formula & system & theory & remark & Bader charge of Hf (ground state) [e] & Bader charge of Hf (with the core hole, counting its charge) [e] \\
\hline
bare monoclinic-phase HfO2 (-111) substrate & surface Hf atom (bonded to 6 O, and to F of the adsorbate; 0.8 Å below the adsorbate-free surface's top heavy atom) beside intact adsorbed MoF6, surface coverage 0.76 nm⁻² & r²SCAN on r²SCAN+rVV10 geometries & at best metastable, as a reacted form is lower & 2.63 & 2.80 \\